CaAl4O7 (100)/BeTe (100) heterostructure by r2SCAN+rVV10 with HSE06 band edges => valence band lineup (CaAl4O7 measured from BeTe) -3.31 eV, conduction band lineup (CaAl4O7 measured from BeTe) 0.183 eV
film of Al (111) on cubic HfO2 (111) by r2SCAN+rVV10 with HSE06 band edges (remark: this method failed a lab check: a barrier's change between two metals on one substrate) => electron Schottky barrier 1.37 eV, hole Schottky barrier 4.06 eV; vs experimental value: Al on HfO2: Schottky barrier for electrons 2.3 eV (film, Al/HfO2/SiO2/Si stack, internal photoemission)
Lu2Hf4Ga3N3 (space group Cmcm) by DFT-r2SCAN => D_calc 11.33 g/cc, decomposition energy (negative if stable) 73 meV/atom, atomisation energy per atom 6.01 eV per atom, DOS at E_F 0.30 per eV per atom
CaY6Te8 (space group Fm-3m) by r2SCAN+rVV10 => compression modulus 58 GPa